Computed values

With PBE+D3, we obtain for NaBaCeAsO6 (space group F-43m) (-1.5% biaxial strain in the (001) plane) a calculated band gap of 1.87 eV. With revPBE+D3, we obtain for InLiO (space group P4/mmm) a calculated band gap of 0.00 eV. With r2SCAN, we obtain for K4HgAs2 (space group R-3m) a calculated band gap of 1.08 eV. With PBE, we obtain for ZrMoPtSe6 (space group R3) a calculated band gap of 0.00 eV. Measurements on Ti3Al (P63/mmc) find a band gap of 0 eV (metallic, no gap). Calculations on Ti3Al (space group P63/mmc) with r2SCAN+rVV10 yield a calculated band gap of 0.00 eV. With PBE, we obtain for TiSiC2 (space group P63mc) (P3m1 order with 50% unlike pairs) a calculated band gap of 1.20 eV. As measured, unstrained SiO2 (quartz, P3121) has a band gap of 9.0 eV (approximate). With PBE, we obtain for alpha-quartz SiO2 (space group P3221) (+1.2% biaxial strain in the (0001) plane) a calculated band gap of 5.73 eV. With GW (G0W0@PBE), we obtain for ordered Sn0.5Ge0.5S (space group Pmn21) a calculated band gap of 1.03 eV. Calculations on C14 Laves phase TiFe2 (-2.4% biaxial strain in the (0001) plane) with LDA yield a calculated band gap of 0.00 eV. Calculations on a nanosheet of TaWSe4 with r2SCAN+rVV10 yield a calculated band gap of 0.00 eV. With GW (G0W0@PBE), we obtain for LiPSe2 (space group Cc) (on the lattice of LiAsSe2) a calculated band gap of 1.80 eV. Calculations on TiCr3O6 (space group R3) with vdW-DF-cx yield a calculated band gap of 0.00 eV. Experiment gives unstrained BaF2 (fluorite, Fm-3m) a band gap of 10.59 eV (low temperature). Calculations on BaF2 (space group Fm-3m) (on the lattice of SrF2) with HSE06@PBE yield a calculated band gap of 9.48 eV. Calculations on a nanosheet of ordered SnS0.5Se1.5 with HSE06@PBE yield a calculated band gap of 1.45 eV. With PBE0@PBE, we obtain for a nanosheet of Sn2ZrPtS4Se4 (+3% uniaxial strain in its plane, at right angles to a shortest lattice vector, other dimensions held) a calculated band gap of 1.62 eV. With PBE, we obtain for BaHfAu4Al4 (space group P4mm) a calculated band gap of 0.00 eV. With HSE06, we obtain for a nanosheet of Pt3S3Te2Se (+1% biaxial strain in its plane) a calculated band gap of 1.85 eV. When unstrained NbO2 (I41/a) is measured, the band gap is 0.88 eV. With RPBE, we obtain for NbO2 (space group I41/amd) (-1.5% biaxial strain in the (001) plane) a calculated band gap of 0.00 eV. With LDA, we obtain for Hg4Te3Se (space group P-43m) (+0.8% uniaxial strain along [110]) a calculated band gap of 0.00 eV. Experimentally, Mg0.2Zn0.8O (alloy, wurtzite, P63mc) has an optical gap of 3.75 eV (film, 300 K, nominal composition, Mg fraction 0.1725 by EDX, Tauc plot of absorption). With PBE, we obtain for ordered Mg0.2Zn0.8O (space group I-4m2) a calculated band gap of 1.02 eV. With PBE, we obtain for Zn6WTeN8 (space group Pm) (+1.2% uniaxial strain along [001]) a calculated band gap of 1.16 eV. With GLLB-SC, we obtain for NaAgLi2H8N4 (space group C2) (+2.4% uniaxial strain along [001]) a calculated band gap of 4.52 eV. With PBEsol+D3(BJ), we obtain for AlSe (space group C2/m) a calculated band gap of 1.13 eV. With GW (G0W0@PBE), we obtain for ordered Sn0.5Ge0.5O2 (space group Cmmm) a calculated band gap of 2.09 eV.